Computed values

Cu3PO4 [P-3m1]
functional: DFT (r2SCAN)
average volume per atom: 11.4 Å³/atom

(110) Ca3LaIr surface [C2/m, #12], outermost layer 2 Ca, subsurface Ir
functional: DFT (r2SCAN)
surface energy γ: 0.64 J/m^2

(001) KY2CuS4 surface [Cmcm, #63], outermost layer S, subsurface Y, from the bulk band edges
functional: hybrid DFT (HSE06)
ionization potential: 5.67 eV

Na3Tm2InSe6 [C2/m, #12], sodium-on-thulium antisite
functional: hybrid DFT (HSE06)
remark: 4f levels left out
(0/-2) thermodynamic transition level above the valence band edge: 0.53 eV
(0/-2) thermodynamic transition level below the conduction band edge: 1.68 eV

LaY7O12 [I212121], (011) surface, ending in O over YO, from the bulk band edges
functional: hybrid DFT (HSE06)
ionization potential: 5.54 eV

cubic lanthanum oxide [Ia-3, #206], native lanthanum interstitial, defect formation energy minimized over growth conditions
functional: r2SCAN with HSE06 band edges
midgap formation energy: -1.01 eV

(101) Bi2TiO5 surface [Pnma, #62], outermost layer half a plane of O, subsurface O, Ti, half a plane of O and Bi, from the bulk band edges
functional: DFT (r2SCAN)
ionization potential: 6.57 eV

(10-10) LiBeSb surface [P63mc, #186], outermost layer half a plane of Li, subsurface BeSb, from the bulk band edges
functional: DFT (r2SCAN)
ionization potential: 3.00 eV

SnO (tin monoxide) [Pmn21, #31], substitutional carbon on the oxygen site
functional: r2SCAN+rVV10 with HSE06 band edges
zero-phonon line energy E_ZPL for capture of an electron by the defect with charge 0: 1.41 eV
Franck–Condon relaxation energy on electron trapping by the 0 charge state: 0.32 eV
mean phonon energy ħω for electron capture at q = 0: 45 meV
lower bound on the HR factor for electron capture at charge 0: 7.2
classical barrier for electron capture by multiphonon emission at a center of charge 0: 0.91 eV
PL band maximum ħω_max for radiative capture of a CBM electron in charge state 0: 1.09 eV

Sr2V0.75Ti0.25O4 [I4/mmm, #139], chemically disordered alloy
functional: r2SCAN+U
heat of formation: -3.10 eV per atom

NaCl·H2O [Pmma, #51]
functional: r2SCAN+rVV10
exfoliation energy (E_exf): 53.1 meV/Å^2
per-atom exfoliation energy: 138 meV per atom
ionisation energy of the monolayer: 5.63 eV
1L electron affinity: 1.41 eV

3C-silicon carbide [F-43m, #216], lithium interstitial
functional: hybrid DFT (HSE06)
(+1/0) thermodynamic transition level below the conduction band edge: 0.04 eV

Sr2TaN3 [Cmc21, #36], substitutional lithium on the strontium site
functional: r2SCAN with HSE06 band edges
remark: further charges may be stable
(0/-1) thermodynamic transition level above the valence band edge: 0.74 eV
(0/-1) thermodynamic transition level below the conduction band edge: 2.55 eV

La2Ag2O2TeSe [P4mm, #99], silver vacancy defect
functional: r2SCAN with HSE06 band edges
remark: further charges may be stable
(0/-1) thermodynamic transition level above the valence band edge: 0.10 eV
(0/-1) thermodynamic transition level below the conduction band edge: 1.95 eV

AgMg2GaTe4 [I-42m, #121], substitutional silicon on the gallium site
functional: hybrid DFT (HSE06)
(+1/0) thermodynamic transition level above the valence band edge: 1.69 eV
(+1/0) thermodynamic transition level below the conduction band edge: 0.49 eV
(0/-1) thermodynamic transition level above the valence band edge: 1.80 eV
(0/-1) thermodynamic transition level below the conduction band edge: 0.37 eV

PdGeO4 [C2/m, #12], self-trapped electron polaron
functional: r2SCAN+rVV10
self-trapping energy: 0.22 eV
depth of the level below the bottom of the conduction band: 0.95 eV
structural distortion energy ΔE_dist: 0.73 eV
hopping activation energy E_a: 0.22 eV

(013) DySBr surface [Pmmn, #59], outermost layer Br, subsurface Dy, Br, 2 S, Dy and Br
functional: r2SCAN+rVV10
remark: 4f levels left out
mean in-plane tensile surface stress: 0.3 N/m

SrPtGe [P213, #198], neutral strontium vacancy defect, Sr-rich conditions
functional: DFT (r2SCAN)
formation energy: 3.36 eV

CoP3 [Im-3], Co vacancy
functional: r2SCAN with HSE06 band edges
remark: further charges may be stable
(0/-1) thermodynamic transition level above the valence band edge: 0.01 eV
(0/-1) thermodynamic transition level below the conduction band edge: 0.18 eV
(-1/-2) thermodynamic transition level above the valence band edge: 0.03 eV
(-1/-2) thermodynamic transition level below the conduction band edge: 0.16 eV
(-2/-3) thermodynamic transition level above the valence band edge: 0.07 eV
(-2/-3) thermodynamic transition level below the conduction band edge: 0.12 eV

(010) V2Se9 surface [C2/c, #15], outermost layer 3 Se, subsurface 2 Se
functional: r2SCAN+rVV10
mean in-plane tensile surface stress: 0.0 N/m

(110) AgCrSnS4 surface [Imma, #74], outermost layer half a plane of Ag, subsurface S
functional: DFT (r2SCAN)
surface energy γ: 0.53 J/m^2

(100) Bi2GeS4 surface [Pnma, #62], outermost layer S, subsurface Ge, from the bulk band edges
functional: hybrid DFT (HSE06)
ionization potential: 5.80 eV

TiW3 [Fm-3m, #225], neutral tungsten vacancy defect, W-rich growth conditions, 8c site at fractional coordinates (0.25, 0.25, 0.25)
functional: DFT (r2SCAN)
formation energy: 3.41 eV

Ba2LaAg5S6 [C2/m, #12], lanthanum vacancy defect
functional: r2SCAN with HSE06 band edges
remark: further charges may be stable
zero-phonon line energy E_ZPL for capture of an electron by the defect with charge +1: 1.39 eV
Franck–Condon relaxation energy on electron trapping by the +1 charge state: 1.13 eV
mean phonon energy ħω for electron capture at q = +1: 19 meV
lower bound on the HR factor for electron capture at charge +1: 58.7
classical barrier for electron capture by multiphonon emission at a center of charge +1: 0.02 eV